Computed values

DFT (r2SCAN) run on Ba₆ZrS₈ [Fm3̄m], S-site P (P_S) (5-fold site), substituted fraction x = 1/16 finished: lattice constant a = 12.60 Å, mean distance from the doped site to its nearest neighbour = 2.668 Å, change in volume per atom = 0.526 %
DFT (PBEsol) run on ilmenite-type ZnTiO₃ [R3̄] finished: lattice constant a = 5.063 Å, lattice constant c = 13.83 Å, density = 5.232 g/cm³, mean distance to the nearest neighbour = 1.899 Å, mean distance from Zn to its 6 nearest neighbours = 2.119 Å; vs expt.: a = 5.08, c = 13.933 Å (ilmenite), density = 5.16 g/cm³
DFT (r2SCAN) run on Ca₂CrTaO₆ [C2/m], Cr-site Ni (Ni_Cr), substituted fraction x = 1/4 (remark: not the ground state) finished: lattice constant a = 9.414 Å, lattice constant b = 5.465 Å, lattice constant c = 5.471 Å, mean distance from the doped site to its 6 nearest neighbours = 2.009 Å, change in volume per atom = -0.267 %
DFT (r2SCAN) run on HfTiCu₂Si₄ [P4mm] finished: lattice constant a = 3.619 Å, lattice constant c = 8.743 Å, density = 6.753 g/cm³, mean distance to the nearest neighbour = 2.503 Å, mean distance from Hf to its 12 nearest neighbours = 2.840 Å
DFT (r2SCAN) run on Ti2VCN2 [I4/mmm], Mo substituting for V, 1 in 5 finished: lattice constant a = 2.971 Å, lattice constant c = 12.81 Å, mean distance from the doped site to its 6 nearest neighbours = 2.158 Å, change in volume per atom = 0.979 %
DFT (PBEsol) run on Th3P4-type U₃Sb₄, Sb-site Ge (Ge_Sb), Ge doping level: 12.5% finished: lattice constant a = 8.873 Å, mean distance from the doped site to its 9 nearest neighbours = 3.107 Å, change in volume per atom = -2.684 %
DFT (r2SCAN) run on LaLu2TaO7 [Cmcm], Ti substituting for Ta, 1 in 4 finished: lattice constant a = 7.429 Å, lattice constant b = 10.43 Å, lattice constant c = 7.507 Å, mean distance from the doped site to its 6 nearest neighbours = 1.973 Å, change in volume per atom = -0.937 %
DFT (r2SCAN) run on ZrPd₆Zn [P4/mmm] finished: lattice constant a = 5.611 Å, lattice constant c = 3.891 Å
DFT (r2SCAN) run on MgSiO₃ ilmenite, Si-site Fe (Fe_Si), substituted fraction x = 1/14 finished: lattice constant a = 4.751 Å, lattice constant c = 13.57 Å, mean distance from the doped site to its 6 nearest neighbours = 1.916 Å, change in volume per atom = 0.924 %
DFT (r2SCAN) run on BaSi4O9 [P-6c2], Ge substituting for Si (6-fold site), 1 in 8 finished: lattice constant a = 6.556 Å, lattice constant c = 9.485 Å, mean distance from the doped site to its 6 nearest neighbours = 1.875 Å, change in volume per atom = 2.460 %
hybrid DFT (HSE06) run on post-perovskite MgGeO₃, Ge-site Te (Te_Ge), substituted fraction x = 1/6 finished: lattice constant a = 2.883 Å, lattice constant b = 9.536 Å, lattice constant c = 7.116 Å, mean distance from the doped site to its 6 nearest neighbours = 2.135 Å, change in volume per atom = 7.874 %
DFT (r2SCAN) run on ScAu₂AgGa₂ [P3̄m1] finished: lattice constant a = 4.450 Å, lattice constant c = 6.185 Å